Compound	Symmetry	Case	Functional	Result
CuGeSiO5	Pnma	-	r2SCAN+U+rVV10	B0 74 GPa
NbS3	P21/m	(10-2) surface	r2SCAN+rVV10	workfunction 4.37 eV
In2SeS2	R3m	-	HSE06	theoretical Eg 1.27 eV
Ba2AgWO6	I4/m	-	r2SCAN+U	ΔHf -2.35 eV per atom